Computed values

Crystal, Symmetry, Case, Method, Remark, Result
intermetallic Ba₂SnBi₂, Immm, "(010) surface, 11.1 Å film", MGGAC, -, electronic density of states near the Fermi level (within about 0.2 eV) 0.540 states/eV per atom
intermetallic Pt₂Pd₄In, C2/m, "(001) surface, 12.5 Å film", r2SCAN+SOC, -, electronic density of states near the Fermi level (within about 0.2 eV) 0.889 states/eV per atom
copper titanium germanide (CuTiGe), P6₃mc, "(112̄0) surface, 8.1 Å film", r2SCAN+SOC, -, electronic density of states near the Fermi level (within about 0.2 eV) 0.682 states/eV per atom
Hf₅C₄N, C2/m, "(100) surface, 4.7 Å film", DFT (PBEsol), -, electronic density of states near the Fermi level (within about 0.2 eV) 0.892 states/eV per atom
intermetallic CoCu₅Sn₆, R3̄, "(112̄0) surface, 3.5 Å film", HSE03, doubtful, electronic density of states near the Fermi level (within about 0.2 eV) 0.399 states/eV per atom
TaNbN, P21/m, -, TM, -, electronic density of states near the Fermi level (within about 0.2 eV) 0.411 states/eV per atom
intermetallic Ti₅CrRh₄, P4/mmm, "(101) surface, 11.7 Å film", DFT (PBEsol), -, electronic density of states near the Fermi level (within about 0.2 eV) 0.915 states/eV per atom; spin polarization P close to the Fermi level -0.06 %; largest on-site spin moment 0.676 μB
Mo2GeSi3, P4mm, "(110) surface, 9.1 Å film", LDA (VWN), -, electronic density of states near the Fermi level (within about 0.2 eV) 0.482 states/eV per atom